compound, system, theory, remark, result
non-crystalline GeSe, "reaction Ge-Ge + CH3OH → Ge-OCH3 + H-Ge of one molecule with one Ge-Ge bond, at a 2.52 Å bond chosen for low transition-state and product energies, attacked Ge: 3 Se + 1 Ge, leaving Ge: 2 Se + 2 Ge at 96°, 102° and 140° to the bond", PBE0-D3(BJ) on r²SCAN+rVV10 geometries, the same calculation in r2SCAN+rVV10 missed its lab check on reaction energies; a learned potential made the glass, "reaction energy (from the free gas and the empty glass, negative if favourable) 0.63 eV"
"hydroxylated monoclinic ZrO2(-111), with 4.5 bridging OH per nm²", "reaction O-H* + MgCp2 → O-Mg(C5H5)* + CpH (first ligand exchange), 1.33 nm² supercell", RPBE//r²SCAN+rVV10, not checked against measurements, "reaction energy (from the separated reactants to the separated products) 0.18 eV; reaction energy (from the separated reactants to the separated products, at the best site found) -0.74 eV; reaction energy (from the separated reactants to the adsorbed products, before desorption) 0.46 eV; desorption energy of the gaseous product -0.28 eV"
α-cristobalite SiO2(101) with 4.9 single silanols per nm², "reaction O-GaMe2* + MeNH2 → O-GaMe(NHMe)* + CH4 (co-reactant's ligand exchange; following O-H* + GaMe3 → O-GaMe2* + CH4; the grafted Ga is bonded to one O and one OH of the surface), 1.63 nm² cell", r²SCAN+rVV10, not checked against measurements, "reaction energy (from the separated reactants to the separated products) -0.31 eV; reaction energy (from the separated reactants to the separated products, at the best site found) -0.81 eV; reaction energy (from the separated reactants to the adsorbed products, before desorption) -0.40 eV; desorption energy of the gaseous product 0.10 eV"
reaction Hf(MeCp)2(NH)* → Hf(MeCp)(NH)* + (MeCp)* on Hf/N-terminated HfN(100), -, rev-vdW-DF2, "this method puts whole depositions too far uphill; an adsorbate's ring lies on the surface, and has nearly left its metal", reaction energy (each species adsorbed separately) -0.11 eV
"hydroxyl-terminated α-Al2O3(0001), 15.3 bridging OH per nm²", "reaction O-H* + O-WCl4* → (O)2WCl3* + HCl (later ligand exchange; following O-H* + WCl5 → O-WCl4* + HCl; the grafted W is bonded to one O of the surface), 1.37 nm² surface cell", r²SCAN+rVV10, not checked against measurements, "reaction energy (to the separated products, at the best site found) 0.18 eV"
otherwise clean InN(11-20) surface, "reaction C2H5* + H* → C2H6(g) (recombinative desorption) at two bonded surface atoms (In-C2H5 and N-H), 1.40 nm² surface cell", HSE06-D3(BJ)//r²SCAN+rVV10, not checked against measurements, "reaction energy (to the separated products) 1.17 eV; reaction energy (to the adsorbed products, before desorption) 0.78 eV; desorption energy of the gaseous product 0.38 eV"
hydrogenated amorphous silicon (a-Si:H) containing 10% hydrogen (H12Si108 supercell), "reaction Si-H + HCl → Si-Cl + H2 of one molecule with one Si-H bond, at one representative 1.5 Å bond, attacked Si with bond lengths Si–H 1.50 Å and Si–Si 2.33, 2.35 and 2.48 Å, leaving H bonded to 1 Si", PBE0-D3(BJ) on r²SCAN+rVV10 geometries, the same calculation in r2SCAN+rVV10 missed its lab check on reaction energies; a learned potential made the glass; some cells of the glass have a lower form, "reaction energy (from the free gas and the empty glass, with the by-product removed to the gas, negative if favourable) -0.51 eV"
bond scission in CH3OH* to give CH3* and OH* on Mo(110) with a pre-existing PF3 adlayer of density 3.6 nm⁻², surface cell area 1.12 nm², RPBE//rev-vdW-DF2, not checked against measurements, reaction energy (each species adsorbed separately) -1.82 eV